Computed values

According to PBEsol, the (116) surface of Hf2Sb (space group I4/mmm) has an electron work function of 3.9 eV.
According to r2SCAN, the (023) facet of Zr₃FeN (space group Cmcm) has an electron work function of 3.8 eV.
According to r2SCAN, the (001) facet of FeIr₂ (space group Immm) has an electron work function of 4.3 eV.
According to r2SCAN, the (013) surface of Ta2Co2GeSi (space group P21/m) (no spin) has an electron work function of 4.5 eV.
According to r2SCAN, the (010) surface of Sc4TaN5 (space group Immm) has an electron work function of 2.1 eV.
At the r2SCAN level, the (111) facet of YNiSn₃ (space group Cmmm) (no spin) shows an electron work function of 4.0 eV.
At the r2SCAN level, the (111) facet of W₂SiB₂ (space group Pmmn) shows an electron work function of 4.6 eV.
At the r2SCAN level, the (001) facet of V₂WC₃ (space group Immm) shows an electron work function of 4.2 eV.
At the r2SCAN level, the (10-10) facet of Sr₃Ca₃RhPd₂ (space group P-62m) shows an electron work function of 2.5 eV.
At the r2SCAN level, the (910) facet of Ta₂NbW₅Os (space group C2/m) shows an electron work function of 4.7 eV.
At the r2SCAN level, the (01-13) surface of Zr2PO2 (space group P-3m1) shows an electron work function of 3.1 eV.
According to r2SCAN, the (10-12) facet of Ti₂Re₃Al (space group P6₃/mmc) has an electron work function of 4.3 eV.
According to r2SCAN, the (101) facet of LuNiSn (space group Pnma) (no spin) has an electron work function of 3.5 eV.
At the r2SCAN level, the (0001) facet of La₈Rh₇ (space group P-3m1) shows an electron work function of 2.9 eV.
At the r2SCAN level, the (10-14) facet of NbVC₂ (space group R-3m) shows an electron work function of 3.9 eV.
According to r2SCAN, the (010) facet of Mn₄FeCo₃ (space group Immm) has an electron work function of 4.5 eV.
At the r2SCAN level, the (10-12) facet of YCoSi₂ (space group P6₃/mmc) (no spin) shows an electron work function of 4.2 eV.
According to r2SCAN, the (110) facet of NiSn₂ (space group Fm-3m) (no spin) has an electron work function of 4.5 eV.
According to PBEsol, the (101) surface of Hf4TaN4H (space group I4/m) has an electron work function of 3.4 eV.
At the r2SCAN level, the (10-10) surface of epsilon-NiIn (space group P6/mmm) (no spin) shows an electron work function of 4.2 eV.
At the r2SCAN level, the (103) facet of AcAl₂ (space group Imma) shows an electron work function of 3.2 eV.
According to r2SCAN+rVV10, the (0001) facet of Zr₂TeI₂ (space group P-62c) has an electron work function of 3.4 eV.
At the r2SCAN level, the (30-31) facet of LaPd₅ (space group P6/mmm) shows an electron work function of 4.1 eV.
According to r2SCAN, the (116) facet of SmTc₂Si₂ (space group I4/mmm) has an electron work function of 4.0 eV.
At the r2SCAN level, the (001) facet of Ru₃Rh (space group P2₁/m) shows an electron work function of 5.0 eV.
At the r2SCAN+rVV10 level, the (111) surface of BaPdGa6 (space group P4/mmm) shows an electron work function of 3.7 eV.
According to r2SCAN, the (111) surface of L12 Pt3Ga (space group Pm-3m) has an electron work function of 5.1 eV.
According to r2SCAN, the (100) facet of Hf₂₆N₃₅ (space group C2/m) has an electron work function of 4.9 eV.
At the r2SCAN level, the (10-11) facet of Hf₂Zr₆N (space group P-3m1) shows an electron work function of 3.7 eV.
According to r2SCAN, the (110) facet of ZrTaTc₂ (space group Fm-3m) has an electron work function of 4.4 eV.
At the r2SCAN level, the (0001) surface of V3AuC2 (space group P-3m1) shows an electron work function of 4.5 eV.
According to r2SCAN, the (0001) facet of Ba₃Pd₂ (space group P6₃/mmc) has an electron work function of 2.2 eV.